DFT results

3C-CSi (F-43m), Au incorporated on the Si sublattice, 3C polytype, charge -2, spin 1/2, about Cs symmetry, nucleus: C with 4 Si at 1.87 to 1.90 Å, 6.38 Å from the atom with the most spin, mean of 2 alike by HSE06 hybrid DFT => principal ¹³C hyperfine value (smallest in size) 12.6 MHz, principal ¹³C hyperfine value (middle in size) 12.6 MHz, principal ¹³C hyperfine value (largest in size) 18.1 MHz, core-polarization part of the isotropic ¹³C hyperfine coupling -1.72 MHz
C (Fd-3m), Pd on C's site, charge 0, spin 1, about C3v symmetry, nucleus: C with 3 C at 1.48 to 1.51 Å and 1 Pd at 1.86 Å, 1.86 Å from the atom with the most spin, mean of 3 alike by HSE06 hybrid DFT => principal ¹³C hyperfine value (smallest in size) 1.72 MHz, principal ¹³C hyperfine value (middle in size) 3.39 MHz, principal ¹³C hyperfine value (largest in size) 62.7 MHz, core-polarization part of the isotropic ¹³C hyperfine coupling -24.7 MHz